DFT results

Within r²SCAN, VGa2Al [I-4m2] is found to have a V 3d PDOS at EF (states/eV/V atom) of 0.55, a Ga 4s PDOS at EF (states/eV/Ga atom) of 0.00, a Ga 4p PDOS at EF (states/eV/Ga atom) of 0.018 and an Al 3p PDOS at EF (states/eV/Al atom) of 0.016. Within r²SCAN+U, CuU2Si2O10(OH)2·6H2O [No. 2] is found to have a minimum H–O interatomic distance of 0.97 Å, a minimum Si–O interatomic distance of 1.61 Å, a minimum U–O interatomic distance of 1.81 Å and a minimum Cu–O interatomic distance of 1.95 Å. RhSe4 [No. 14] was studied in r²SCAN+rVV10, where its reflectivity at 450 nm equals 42 %, its reflectivity at 550 nm equals 45 %, its reflectivity at 633 nm equals 42 % and its reflectivity at 650 nm equals 42 %. Ca2FePt3Ge4 [No. 115] was studied in r²SCAN, where its minimum Fe–Ge interatomic distance equals 2.50 Å, its minimum Pt–Ge interatomic distance equals 2.50 Å and its minimum Ca–Ge interatomic distance equals 3.22 Å. Sr6P2ON [No. 12] was studied in r²SCAN+rVV10, where its worst-axis ρ0λ equals 38.3 ×10⁻¹⁶ Ω m². Within r²SCAN, AcCuZnP2 [No. 156] is found to have a heat of formation of -0.84 eV atom⁻¹. Within r²SCAN, Ti6IrZn [Pm-3] is found to have a Ti-site Vzz of 5.16 ×10²¹ V/m², an electric field gradient asymmetry η at the titanium nucleus of 0.77, a Ti quadrupolar coupling magnitude of 30.8 MHz, a highest nuclear quadrupole resonance frequency of titanium of 6.19 MHz, an Ir-site Vzz of 0.00 ×10²¹ V/m² and a Zn-site Vzz of 0.00 ×10²¹ V/m². Within r²SCAN+rVV10, BaZnSnS4 [No. 43] is found to have a hole effective mass along the b axis of 0.74 mₑ, a c-axis hole effective mass of 2.0 mₑ and a hole effective mass along [100] of 5.0 mₑ. Within r²SCAN, BaPtAuAl5 [No. 44] is found to have a CIE L* of 77, an a* of 1, a colour coordinate b* of -5 and a C* (CIELAB color) of 5. Within HSE06, CuInCr4Se8 [No. 216] is found to have a calculated smallest direct band-gap energy Eg,dir of 0.72 eV. Sr2AuAl7 [No. 115] was studied in r²SCAN, where its rigidity modulus equals 35.9 GPa, its Young's modulus equals 90.5 GPa, its Poisson's ratio σ equals 0.26, its D_calc equals 4.29 g/cc, its bulk modulus equals 62.9 GPa and its universal elastic anisotropy (AU) equals 0.04. CsK2Au3P2 [No. 166] was studied in r²SCAN+rVV10, where its cell volume per atom equals 27.1 Å³ per atom. Within r²SCAN, Ba3Au2In9 [Immm] is found to have a heat of formation of -0.52 eV atom⁻¹. Within r²SCAN, GdNiCuSi2 [No. 119] is found to have a Gd-site Vzz of 0.88 ×10²¹ V/m², an electric field gradient asymmetry η at the gadolinium nucleus of 0.00, a Gd quadrupolar coupling magnitude of 27.1 MHz, a highest nuclear quadrupole resonance frequency of gadolinium of 13.5 MHz, a Ni-site Vzz of -0.29 ×10²¹ V/m² and an electric field gradient asymmetry η at the nickel nucleus of 0.00. Within r²SCAN, TiPdAuAl [No. 216] is found to have a reflectivity at 450 nm of 41 %, a reflectivity at 550 nm of 41 %, a reflectivity at 633 nm of 41 % and a reflectivity at 650 nm of 41 %. NaAgPbCl4 [Imma] was studied in r²SCAN+rVV10, where its c-axis hole effective mass equals 2.0 mₑ, its hole effective mass along the b axis equals 3.9 mₑ and its hole effective mass along [100] equals 5.8 mₑ. C16H8Fe3N2O8S2 [No. 2] was studied in r²SCAN+rVV10, where its magnetization M equals 0.00 Bohr magnetons per atom. Cs2CuAuI6 [No. 139] was studied in r²SCAN+SOC, where its valence-band spin splitting equals 0.00 meV, its spin-splitting parameter α of the valence band equals 0.00 eV Å, its conduction band spin-splitting energy equals 0.00 meV and its linear spin-splitting coefficient of the conduction band equals 0.00 eV Å. Tl2AgCu2F7 [No. 139] was studied in r²SCAN, where its minimum Cu–F interatomic distance equals 1.90 Å, its minimum Ag–F interatomic distance equals 2.75 Å and its minimum Tl–F interatomic distance equals 2.86 Å. PdAu8Zn2 [No. 12] was studied in r²SCAN, where its average Bader volume per Pd atom equals 15.6 Å^3, its average Bader volume per Au atom equals 18.1 Å^3 and its average Bader volume per Zn atom equals 11.2 Å^3. Within r²SCAN, CoNb4S8 [No. 194] is found to have a maximum spin moment within an atomic sphere of 2.04 Bohr magnetons, an average spin splitting in the highest 1 eV of occupied states of 0.017 eV, an average spin splitting in the lowest 1 eV of unoccupied states of 0.014 eV, a largest transport spin polarization of 0.0 % and a total energy of the lowest non-AM ordering minus that of the lowest AM ordering of 15 meV per magnetic atom. Within r²SCAN+U+rVV10, Cs3NaCr2Cl9 [No. 164] is found to have a m*_DOS (electrons) of 0.60 mₑ, an effective density of states at the conduction band edge at room temperature of 1.2e+19 per cm³, a splitting between the lowest CB and the next like-spin CB of 0.18 eV, a ΔE from CBM to opposite-spin CBM of 2.25 eV, an effective mass (holes) of 2.3 mₑ and a density of states effective mass of holes of 2.0 mₑ. Au2PtIn [I-4m2] was studied in r²SCAN, where its plasma frequency equals 6.90 eV, its √⟨v_F²⟩ equals 10.3 ×10⁵ m/s, its interconnect figure of merit ρλ equals 11.2 ×10⁻¹⁶ Ω m², its minimum unscreened plasma frequency equals 6.03 eV, its ωp,max equals 8.37 eV and its product of bulk resistivity and mean free path (ρ0λ) along the optimal axis equals 7.73 ×10⁻¹⁶ Ω m². Within r²SCAN+SOC, CaN2Cl2 [No. 12] is found to have a r2SCAN-calculated gap including spin-orbit effects of 6.09 eV.